First-principles data

According to r2SCAN+rVV10, Ba3Si2As4 [C2/c, no. 15] has a Ba root mean square displacement (1D RMSD) at 0 K of 0.042 Å, a Si root mean square displacement (1D RMSD) at 0 K of 0.050 Å and an As root mean square displacement (1D RMSD) at 0 K of 0.045 Å. According to r2SCAN, Ba4Sb6O19 [I23, no. 197] has a Ba root mean square displacement (1D RMSD) at 0 K of 0.037 Å, a Sb root mean square displacement (1D RMSD) at 0 K of 0.029 Å and an O root mean square displacement (1D RMSD) at 0 K of 0.055 Å.